cubic titanium(IV) oxide (Fm-3m) / DFT (PBE) / me* 0.75 m_0; vs experimental value: TiO2 (anatase, I41/amd): electron mass = 1 m_e (smallest effective mass, slightly oxygen-deficient)
h-boron nitride / GFN1-xTB (tight binding) / me* 0.71 m_0
rhombohedral SnGeSeTe (R3m) / r2SCAN meta-GGA / me* 0.22 m_0
hexagonal InGaO3 (P63/mmc), +1.6% biaxial strain parallel to (0001) / r2SCAN meta-GGA / me* 0.22 m_0
alpha-quartz silicon(IV) oxide (P3221), ε_biax = +2.4% in the (0001) plane, all other strains zero / DFT (PBE) / me* 0.51 m_0; vs experimental value: SiO2 (amorphous): electron mass = 0.5 m_e (film, tunnelling effective mass, thermally grown thin oxide, Fowler-Nordheim tunnelling)
orthorhombic SrCaZr2O6 (Cmmm), same cell size and shape as BaCaZr2O6 / DFT (PBE) / me* 0.56 m_0
trigonal Hf2ZrS5Se (P3m1), ε_biax = +1.5% in the (0001) plane, all other strains zero / PBE+D3(BJ) / me* 0.73 m_0
ZrHfO4 (I-4m2), +3% biaxial strain in the (001) plane, other dimensions held / optB88-vdW / me* 0.68 m_0
rhombohedral perovskite potassium metaniobate, uniaxial ε_[11-20] = +1%, ε⊥ = 0 / RPBE / me* 0.92 m_0
cubic LiCaBi (F-43m) / DFT-LDA / me* 0.49 m_0
LaScAl2O6 (R32) / DFT (PBE) (remark: doubtful) / me* 2.35 m_0
monoclinic ordered CdTe0.5Se0.5 (Cm) / DFT (PBEsol) / me* 0.04 m_0
monoclinic NaP2SbSe6 (C2) / DFT-LDA (remark: doubtful) / me* 0.72 m_0
rhombohedral MgZnGe2O6 (R3), under uniaxial strain of -2.4% in the [11-20] direction / DFT (PBEsol) / me* 0.28 m_0
orthorhombic ditantalum pentoxide (Pmm2), under uniaxial strain of +3% in the [010] direction / DFT (PBEsol) / me* 0.53 m_0
monoclinic LaLuTa2O8 (C2), -1.2% biaxial strain parallel to (100) / DFT (PBE) / me* 1.37 m_0
Ba2SnTiO6 (P4/mmm) / r2SCAN meta-GGA (remark: doubtful) / me* 0.72 m_0
trigonal Hf2Zr2S3Se5 (P3m1), +2% biaxial strain parallel to (0001) / PW91 / me* 0.51 m_0
tetragonal Ca2ZrPbO6 (P4/mmm) / DFT (PBE) / me* 0.31 m_0
GaN (P63/mmc) / DFT-LDA / me* 0.21 m_0; vs experimental value: GaN (wurtzite): electron mass = 0.2 m_e (Gamma valley)
cubic perovskite potassium cadmium trifluoride / DFT-LDA / me* 0.44 m_0
trigonal GaAl2N3 (P3m1), uniaxial ε_[0001] = +3%, ε⊥ = 0 / DFT (PBEsol) / me* 0.23 m_0
orthorhombic ordered Ga0.75Al0.25N (Amm2) / DFT (PBE) / me* 0.20 m_0
Sc2GaAlO6 (P-6m2) / r2SCAN meta-GGA / me* 0.58 m_0